FeLa2Mg4Pt (space group Amm2, no. 38) | r2SCAN + spin-orbit coupling | orbital moments (spins along c, Fe): 0.056 μB
KTP-type KO5PSn, Al(Sn) defect, lattice site 4a (0.25 0.75 0.8), growth environment most favourable for its incorporation | r2SCAN with HSE06 band edges | formation energy with Fermi level at valence band top (charge 0): 1.93 eV
Al2O5Si (space group Pnnm, no. 58), Ti(Al) defect, 4e position (0, 0, 0.24), grown under conditions most conducive to this defect | r2SCAN with HSE06 band edges | formation energy with Fermi level in mid gap: 0.05 eV
BaV2O6·H2O (space group P212121), on the r2SCAN structure | G0W0 from r2SCAN, plus r2SCAN's shift by spin-orbit coupling | calculated least direct gap: 5.42 eV